Relaxed structures from a DFT study of S on Si's site at the perfect screw dislocation in Si (Fd-3m)

They can include metastable forms and reference structures, such as a clean host or a free molecule. Learned potentials proposed many of the starting structures, and made any amorphous part.

The defect in the dipole's cell (SSi575), relaxed in r2SCAN:
576
Lattice="20.3435 -18.8596 1.9249 19.8426 18.8596 -1.9245 0 0 15.3992" pbc="T T T"
Si 28.892 9.809 -0.95
Si 13.28 8.98 -0.707
Si 26.659 9.062 -0.732
Si 13.276 6.621 -0.636
Si 15.503 9.775 -0.558
Si 24.414 13.008 -0.573
Si 17.763 5.875 -0.463
Si 24.442 5.92 -0.527
Si 19.975 9.038 -0.494
Si 22.196 9.843 -0.533
Si 15.503 12.132 -0.526
Si 22.191 12.202 -0.483
Si 19.982 6.682 -0.45
Si 17.723 12.934 -0.447
Si 17.791 3.521 -0.322
Si 17.703 15.289 -0.316
Si 19.913 16.105 -0.291
Si 13.569 -0.454 0.047
Si 26.711 -0.359 0.045
Si 32.418 0.332 0.012
Si 15.733 0.362 -0.032
Si 39.044 0.384 0.002
Si 19.842 18.456 -0.048
Si 5.596 0.442 0.081
Si 24.651 -3.502 0.394
Si 13.503 -2.814 0.359
Si 5.486 2.787 0.358
Si 34.527 3.479 0.404
Si 26.869 -2.687 0.536
Si 28.809 0.534 0.493
Si 11.319 -3.704 0.644
Si 32.318 2.663 0.554
Si 7.717 3.511 0.606
Si 11.307 -6.024 0.72
Si 7.711 5.887 0.7
Si 29.151 -6.652 0.828
Si 30.011 6.667 0.858
Si 30.021 9.025 0.928
Si 9.055 -6.691 1.046
Si 9.925 6.657 1.043
Si 9.926 9.022 0.96
Si 31.364 -5.871 1.166
Si 31.345 -3.49 1.223
Si 27.759 6.009 1.188
Si 12.162 9.766 1.179
Si 25.547 9.847 1.239
Si 12.203 2.679 1.347
Si 27.743 3.694 1.267
Si 14.409 5.846 1.336
Si 25.546 12.211 1.301
Si 6.764 -2.665 1.38
Si 16.632 6.645 1.436
Si 23.324 6.705 1.406
Si 16.627 9.001 1.383
Si 23.319 9.063 1.374
Si 18.848 9.805 1.43
Si 14.385 12.912 1.389
Si 4.545 -3.488 1.501
Si 33.583 -2.786 1.53
Si 25.565 2.795 1.546
Si 14.424 3.488 1.487
Si 21.104 5.902 1.482
Si 18.841 12.16 1.471
Si 21.059 12.967 1.465
Si 10.285 -0.55 1.603
Si 18.914 2.735 1.636
Si 21.126 3.546 1.615
Si 21.031 15.321 1.604
Si 23.336 -0.379 1.924
Si 33.556 -0.443 1.883
Si 2.191 0.415 1.905
Si 12.404 0.354 1.881
Si 18.987 0.384 1.898
Si 25.5 0.435 1.855
Si 35.754 0.363 1.944
Si 16.78 -0.432 1.95
Si 6.675 -0.34 2.028
Si 19.152 -16.124 2.181
Si 21.364 -15.308 2.202
Si 21.28 -3.539 2.206
Si 16.831 -2.786 2.183
Si 21.346 -12.952 2.332
Si 19.09 -6.701 2.337
Si 21.307 -5.893 2.345
Si 14.62 -3.591 2.289
Si 23.489 -2.721 2.251
Si 35.667 2.707 2.273
Si 4.359 3.574 2.284
Si 16.885 -12.218 2.378
Si 23.565 -12.148 2.406
Si 16.877 -9.861 2.425
Si 23.566 -9.789 2.438
Si 19.098 -9.056 2.381
Si 14.632 -5.947 2.42
Si 14.665 -13.022 2.473
Si 25.792 -6.624 2.508
Si 10.155 -2.775 2.512
Si 12.413 -9.095 2.626
Si 25.786 -8.98 2.573
Si 12.417 -6.746 2.631
Si 28.042 -3.482 2.573
Si 31.149 3.495 2.579
Si 28.028 -5.851 2.692
Si 8.812 2.868 2.653
Si 31.149 5.855 2.712
Si 8.71 0.562 2.931
Si 28.741 0.597 2.941
Si 28.893 9.828 2.906
Si 7.936 -5.869 3.038
Si 11.058 5.851 3.037
Si 32.513 -6.742 3.084
Si 28.896 2.905 3.123
Si 13.282 8.989 3.149
Si 7.947 -3.499 3.156
Si 30.255 -2.749 3.183
Si 11.06 3.484 3.18
Si 13.285 6.63 3.221
Si 26.653 6.732 3.164
Si 26.658 9.083 3.15
Si 24.434 5.936 3.333
Si 15.507 9.776 3.293
Si 22.193 9.836 3.314
Si 15.506 12.131 3.322
Si 24.411 12.995 3.267
Si 34.715 -3.593 3.437
Si 17.757 5.868 3.385
Si 19.977 6.675 3.397
Si 19.971 9.032 3.354
Si 22.189 12.193 3.364
Si 17.723 12.936 3.405
Si 36.929 -2.786 3.55
Si 3.397 -2.72 3.484
Si 15.563 2.7 3.472
Si 17.78 3.512 3.524
Si 24.444 3.582 3.459
Si 17.701 15.291 3.535
Si 22.236 2.77 3.565
Si 19.911 16.106 3.564
Si 3.238 -0.379 3.821
Si 36.912 -0.434 3.806
Si 26.724 -0.329 3.766
Si 15.607 0.357 3.827
Si 22.272 0.42 3.826
Si 19.846 18.455 3.843
Si 13.381 -0.459 3.929
Si 20.089 -0.403 3.855
Si 5.404 0.436 3.899
Si 32.507 0.365 3.88
Si 39.106 0.384 3.851
Si 22.492 -16.095 4.101
Si 18.037 -15.342 4.145
Si 17.949 -3.571 4.124
Si 20.159 -2.755 4.1
Si 30.384 -0.54 4.138
Si 24.633 -3.488 4.237
Si 13.491 -2.804 4.208
Si 5.471 2.794 4.21
Si 18.011 -12.986 4.281
Si 24.687 -12.931 4.333
Si 20.23 -12.179 4.269
Si 20.222 -9.822 4.308
Si 22.444 -9.017 4.348
Si 15.755 -6.728 4.333
Si 22.437 -6.659 4.296
Si 17.973 -5.925 4.256
Si 34.526 3.49 4.257
Si 13.539 -12.241 4.442
Si 15.758 -9.084 4.367
Si 24.658 -5.85 4.389
Si 26.849 -2.663 4.352
Si 32.305 2.687 4.401
Si 26.91 -12.149 4.503
Si 13.539 -9.889 4.505
Si 26.911 -9.794 4.513
Si 11.259 -3.528 4.459
Si 7.656 3.685 4.493
Si 11.267 -5.903 4.556
Si 7.669 6.004 4.566
Si 29.149 -6.684 4.677
Si 30.014 6.659 4.7
Si 29.14 -9.042 4.756
Si 9.93 9.025 4.812
Si 30.019 9.02 4.773
Si 9.051 -6.668 4.905
Si 9.921 6.667 4.889
Si 31.403 -6.02 4.992
Si 31.419 -3.699 5.04
Si 27.789 5.918 5.047
Si 12.165 9.761 5.049
Si 27.79 3.558 5.135
Si 25.531 9.872 5.099
Si 6.774 -2.697 5.201
Si 12.213 2.65 5.226
Si 14.408 5.834 5.19
Si 16.628 8.997 5.234
Si 23.312 9.068 5.229
Si 25.532 12.225 5.161
Si 14.39 12.905 5.241
Si 4.553 -3.506 5.34
Si 14.433 3.471 5.345
Si 21.095 5.907 5.335
Si 16.632 6.639 5.288
Si 23.312 6.712 5.262
Si 18.851 9.803 5.28
Si 18.847 12.16 5.321
Si 21.067 12.968 5.314
Si 33.601 -2.813 5.367
Si 25.567 2.799 5.386
Si 8.689 0.532 5.452
Si 18.904 2.737 5.486
Si 21.114 3.553 5.467
Si 21.042 15.325 5.452
Si 33.665 -0.456 5.705
Si 6.57 -0.373 5.733
Si 18.965 0.385 5.733
Si 25.617 0.452 5.668
Si 16.776 -0.434 5.759
Si 23.416 -0.371 5.765
Si 2.205 0.413 5.814
Si 35.832 0.359 5.773
Si 12.302 0.323 5.876
Si 19.171 -16.125 6.03
Si 16.825 -2.785 6.026
Si 21.38 -15.314 6.051
Si 14.615 -3.595 6.135
Si 21.281 -3.532 6.059
Si 23.493 -2.714 6.104
Si 35.68 2.699 6.111
Si 4.358 3.573 6.142
Si 21.355 -12.958 6.182
Si 16.885 -12.212 6.229
Si 19.1 -9.051 6.234
Si 19.092 -6.696 6.191
Si 21.31 -5.888 6.198
Si 14.664 -13.013 6.33
Si 23.574 -12.155 6.257
Si 16.879 -9.855 6.278
Si 23.565 -9.799 6.287
Si 25.784 -6.656 6.349
Si 14.632 -5.949 6.262
Si 12.408 -9.089 6.449
Si 25.792 -9.017 6.416
Si 12.409 -6.732 6.435
Si 28.001 -3.51 6.381
Si 8.821 2.756 6.36
Si 31.126 3.483 6.438
Si 28.009 -5.874 6.53
Si 10.165 -2.884 6.506
Si 30.378 -0.596 6.629
Si 31.135 5.851 6.562
Si 10.267 -0.578 6.781
Si 28.89 9.815 6.753
Si 7.919 -5.864 6.898
Si 30.254 -2.902 6.874
Si 11.042 5.848 6.882
Si 32.518 -6.751 6.966
Si 7.917 -3.498 7.036
Si 28.905 2.782 7.048
Si 11.029 3.48 7.003
Si 26.65 6.726 6.983
Si 13.283 8.972 7.005
Si 26.656 9.075 6.982
Si 13.278 6.615 7.071
Si 15.506 9.771 7.144
Si 24.414 13.008 7.132
Si 17.763 5.876 7.24
Si 24.433 5.932 7.178
Si 19.974 9.038 7.209
Si 22.196 9.843 7.17
Si 15.506 12.127 7.174
Si 22.191 12.201 7.22
Si 34.723 -3.601 7.284
Si 3.417 -2.722 7.327
Si 15.58 2.706 7.334
Si 24.446 3.579 7.306
Si 19.982 6.682 7.254
Si 17.725 12.931 7.254
Si 36.929 -2.789 7.406
Si 22.235 2.769 7.409
Si 17.791 3.522 7.383
Si 17.704 15.286 7.385
Si 19.915 16.103 7.41
Si 32.393 0.313 7.576
Si 22.272 0.416 7.649
Si 13.57 -0.453 7.75
Si 3.376 -0.378 7.687
Si 20.071 -0.403 7.694
Si 26.624 -0.369 7.674
Si 36.871 -0.441 7.686
Si 15.734 0.364 7.673
Si 39.06 0.383 7.716
Si 19.846 18.455 7.663
Si 5.599 0.441 7.784
Si 28.747 0.54 7.844
Si 20.152 -2.754 7.95
Si 22.49 -16.093 7.966
Si 18.045 -15.34 7.988
Si 17.941 -3.566 7.973
Si 18.014 -12.986 8.127
Si 20.232 -12.18 8.115
Si 22.436 -6.664 8.145
Si 17.965 -5.922 8.106
Si 24.63 -3.507 8.082
Si 13.505 -2.812 8.061
Si 5.487 2.786 8.06
Si 34.526 3.464 8.092
Si 24.689 -12.93 8.195
Si 20.223 -9.825 8.156
Si 15.752 -9.084 8.218
Si 22.444 -9.02 8.196
Si 15.746 -6.727 8.185
Si 24.658 -5.864 8.233
Si 26.846 -2.69 8.199
Si 32.307 2.639 8.211
Si 13.525 -12.232 8.293
Si 11.32 -3.703 8.345
Si 7.718 3.511 8.307
Si 26.904 -12.13 8.402
Si 13.524 -9.867 8.353
Si 26.907 -9.78 8.391
Si 11.307 -6.022 8.422
Si 7.711 5.887 8.401
Si 29.144 -6.677 8.52
Si 29.143 -9.039 8.609
Si 30.015 6.664 8.555
Si 30.021 9.024 8.628
Si 9.055 -6.686 8.749
Si 9.925 6.657 8.746
Si 9.925 9.021 8.665
Si 31.376 -5.957 8.845
Si 31.393 -3.601 8.857
Si 27.77 5.981 8.888
Si 12.159 9.769 8.888
Si 12.203 2.68 9.049
Si 27.766 3.652 8.962
Si 14.408 5.848 9.043
Si 25.547 9.848 8.952
Si 25.546 12.213 9.008
Si 6.764 -2.666 9.081
Si 16.631 6.646 9.139
Si 23.323 6.708 9.116
Si 16.626 9.002 9.088
Si 23.319 9.064 9.08
Si 18.847 9.805 9.133
Si 14.385 12.91 9.088
Si 4.546 -3.489 9.204
Si 33.597 -2.824 9.208
Si 25.567 2.797 9.234
Si 14.423 3.489 9.191
Si 21.104 5.903 9.188
Si 18.84 12.161 9.175
Si 21.058 12.967 9.167
Si 10.285 -0.55 9.304
Si 18.916 2.735 9.342
Si 21.128 3.547 9.323
Si 21.03 15.321 9.307
Si 33.473 -0.482 9.512
Si 25.509 0.44 9.541
Si 23.341 -0.381 9.624
Si 35.697 0.346 9.619
Si 2.195 0.416 9.611
Si 12.404 0.355 9.583
Si 18.985 0.385 9.613
Si 16.779 -0.432 9.659
Si 6.678 -0.34 9.73
Si 19.156 -16.124 9.886
Si 21.368 -15.306 9.906
Si 21.279 -3.54 9.907
Si 16.831 -2.786 9.887
Si 21.348 -12.951 10.035
Si 19.089 -6.702 10.038
Si 21.308 -5.895 10.047
Si 14.619 -3.592 9.991
Si 23.491 -2.724 9.951
Si 35.645 2.688 9.97
Si 4.361 3.577 9.986
Si 16.88 -12.225 10.076
Si 23.567 -12.145 10.108
Si 16.874 -9.866 10.126
Si 23.568 -9.786 10.138
Si 19.097 -9.059 10.081
Si 14.631 -5.947 10.122
Si 14.656 -13.031 10.168
Si 25.795 -6.618 10.204
Si 28.016 -3.473 10.239
Si 10.155 -2.774 10.213
Si 12.413 -9.096 10.327
Si 25.79 -8.976 10.271
Si 12.417 -6.747 10.333
Si 28.776 0.518 10.296
Si 31.161 3.474 10.253
Si 28.039 -5.853 10.384
Si 8.813 2.869 10.354
Si 31.148 5.84 10.407
Si 8.711 0.563 10.633
Si 28.895 9.821 10.609
Si 7.936 -5.869 10.741
Si 11.058 5.853 10.739
Si 32.509 -6.736 10.803
Si 30.281 -2.869 10.758
Si 28.941 2.803 10.795
Si 7.947 -3.499 10.858
Si 11.06 3.486 10.881
Si 13.282 6.639 10.927
Si 26.67 6.699 10.872
Si 13.277 9.002 10.86
Si 26.667 9.061 10.852
Si 24.443 5.927 11.035
Si 15.504 9.782 10.996
Si 22.193 9.837 11.017
Si 15.499 12.139 11.028
Si 24.41 12.998 10.969
Si 34.714 -3.596 11.141
Si 17.756 5.869 11.087
Si 19.976 6.676 11.1
Si 19.971 9.033 11.056
Si 22.188 12.195 11.065
Si 17.718 12.94 11.106
Si 36.925 -2.788 11.248
Si 3.396 -2.719 11.185
Si 15.563 2.698 11.173
Si 17.78 3.512 11.227
Si 24.464 3.572 11.165
Si 17.693 15.296 11.239
S 30.371 -0.664 11.302
Si 22.252 2.765 11.268
Si 19.905 16.107 11.264
Si 26.801 -0.356 11.399
Si 3.241 -0.378 11.524
Si 36.861 -0.437 11.497
Si 32.45 0.315 11.547
Si 15.603 0.356 11.531
Si 22.306 0.415 11.542
Si 39.072 0.382 11.544
Si 19.83 18.457 11.533
Si 13.379 -0.46 11.631
Si 20.111 -0.404 11.563
Si 5.407 0.438 11.6
Si 22.494 -16.094 11.804
Si 18.022 -15.353 11.844
Si 17.953 -3.572 11.826
Si 20.165 -2.756 11.804
Si 24.645 -3.486 11.933
Si 13.49 -2.805 11.909
Si 5.473 2.797 11.91
Si 18.001 -12.996 11.981
Si 24.689 -12.928 12.035
Si 20.223 -12.184 11.969
Si 20.22 -9.825 12.008
Si 22.444 -9.017 12.049
Si 15.755 -6.732 12.034
Si 22.442 -6.658 11.995
Si 17.973 -5.928 11.957
Si 34.482 3.437 11.956
Si 13.535 -12.254 12.14
Si 15.755 -9.09 12.067
Si 24.667 -5.848 12.089
Si 26.872 -2.669 12.057
Si 32.227 2.641 12.116
Si 26.912 -12.143 12.204
Si 13.537 -9.898 12.206
Si 26.914 -9.785 12.214
Si 11.258 -3.529 12.16
Si 7.658 3.689 12.193
Si 11.266 -5.905 12.258
Si 7.671 6.009 12.266
Si 29.147 -6.665 12.382
Si 30.023 6.637 12.406
Si 29.142 -9.028 12.456
Si 9.928 9.038 12.513
Si 30.02 9.003 12.472
Si 9.052 -6.673 12.606
Si 9.922 6.677 12.589
Si 31.383 -5.953 12.688
Si 27.816 5.846 12.742
Si 12.153 9.804 12.748
Si 31.395 -3.609 12.767
Si 25.534 9.867 12.792
Si 6.773 -2.696 12.901
Si 12.213 2.649 12.925
Si 27.843 3.457 12.862
Si 14.408 5.834 12.889
Si 16.627 9.001 12.934
Si 23.315 9.063 12.927
Si 25.533 12.221 12.857
Si 14.38 12.921 12.946
Si 4.552 -3.504 13.04
Si 14.432 3.471 13.044
Si 21.099 5.904 13.033
Si 16.63 6.641 12.988
Si 23.318 6.706 12.962
Si 18.849 9.805 12.98
Si 18.844 12.163 13.02
Si 21.064 12.971 13.013
Si 33.602 -2.808 13.072
Si 25.596 2.778 13.088
Si 8.69 0.533 13.153
Si 18.909 2.735 13.184
Si 21.121 3.55 13.166
Si 21.04 15.328 13.15
Si 6.572 -0.371 13.433
Si 18.971 0.383 13.431
Si 25.744 0.439 13.375
Si 33.562 -0.469 13.453
Si 16.781 -0.437 13.456
Si 23.5 -0.374 13.462
Si 35.761 0.349 13.457
Si 2.195 0.415 13.508
Si 12.299 0.323 13.576
Si 19.16 -16.127 13.73
Si 21.374 -15.315 13.75
Si 16.825 -2.787 13.725
Si 14.615 -3.598 13.835
Si 21.297 -3.531 13.759
Si 23.517 -2.716 13.81
Si 35.656 2.689 13.814
Si 4.357 3.576 13.84
Si 21.354 -12.958 13.881
Si 16.865 -12.235 13.93
Si 19.093 -9.06 13.933
Si 19.092 -6.701 13.89
Si 21.314 -5.889 13.898
Si 14.637 -13.05 14.031
Si 23.574 -12.15 13.957
Si 16.869 -9.872 13.978
Si 23.571 -9.792 13.987
Si 14.631 -5.953 13.961
Si 12.406 -9.097 14.149
Si 25.798 -9.002 14.117
Si 12.408 -6.739 14.134
Si 25.799 -6.636 14.054
Si 28.04 -3.457 14.104
Si 8.821 2.757 14.06
Si 28.024 -5.832 14.236
Si 10.164 -2.884 14.205
Si 31.103 3.449 14.173
Si 31.132 5.824 14.274
Si 10.265 -0.578 14.481
Si 7.919 -5.865 14.597
Si 30.265 -2.725 14.602
Si 30.405 -0.385 14.551
Si 11.041 5.851 14.579
Si 32.493 -6.692 14.678
Si 7.917 -3.499 14.735
Si 11.029 3.482 14.701
Si 26.66 6.709 14.662
Si 28.915 2.705 14.839
Si 34.708 -3.587 15.005
Si 3.414 -2.72 15.026
Si 15.58 2.704 15.029
Si 24.458 3.564 15.006
Si 36.919 -2.783 15.109
Si 22.244 2.764 15.104
Si 22.302 0.411 15.332
Si 3.371 -0.376 15.381
Si 20.091 -0.404 15.381
Si 36.848 -0.434 15.372
Si 20.158 -2.755 15.646
Si 22.488 -16.091 15.663
Si 18.027 -15.349 15.685
Si 17.945 -3.567 15.67
Si 18.007 -12.993 15.826
Si 20.226 -12.184 15.812
Si 22.439 -6.664 15.845
Si 17.966 -5.924 15.804
Si 24.691 -12.927 15.893
Si 20.222 -9.828 15.855
Si 15.749 -9.089 15.917
Si 22.443 -9.021 15.895
Si 15.746 -6.73 15.883
Si 24.661 -5.859 15.937
Si 13.518 -12.245 15.997
Si 26.906 -12.123 16.101
Si 13.521 -9.878 16.052
Si 26.912 -9.771 16.091
Si 29.145 -9.019 16.309
